Simulation summary

LAK run on Ag2CuPO4 (space group P1, No. 1) (remark: doubtful: it includes the strain energy of another functional's geometry) finished: formation energy = -1.4 eV atom⁻¹
PET-OMat-S (machine-learned potential) run on Fe2NiSn3 (space group Cmmm, No. 65) finished: formation energy = -0.1 eV atom⁻¹
DFT (PBEsol) run on HfIr6Sn (space group Amm2, No. 38) finished: formation energy = -0.4 eV atom⁻¹
DFT (r2SCAN) run on LuLiO2 (space group P63/mmc) finished: formation energy = -3.1 eV atom⁻¹
MACE-MPA-0 (machine-learned potential) run on La2InTe (space group Imma, No. 74) finished: formation energy = -1.0 eV atom⁻¹
hybrid DFT (HSE06) run on GdKSe2 (space group R-3m, No. 166) finished: formation energy = -1.9 eV atom⁻¹
SevenNet-l3i5 (machine-learned potential) run on SnIrF6 (space group R-3, No. 148) finished: formation energy = -1.9 eV atom⁻¹
DFT (PBEsol) run on Zn3MgO (space group Pm-3m, No. 221) finished: formation energy = -0.1 eV atom⁻¹
PET-OMAD-S (machine-learned potential) run on Pd2Se3 (space group R-3, No. 148) finished: formation energy = -0.3 eV atom⁻¹
DFT (PBEsol) run on SrHg2P2 (space group P-3m1, No. 164) finished: formation energy = -0.4 eV atom⁻¹
DFT (r2SCAN) run on BaCuGa2 (space group Cmcm, No. 63) finished: formation energy = -0.4 eV atom⁻¹
rVV10 run on Co3Ru4Cu5 (space group P3m1) (remark: doubtful: it includes the strain energy of another functional's geometry) finished: formation energy = 0.2 eV atom⁻¹